Compound  Space group  Method  E_f [eV per atom]
La3Lu  Pm-3m  r²SCAN+rVV10  0.03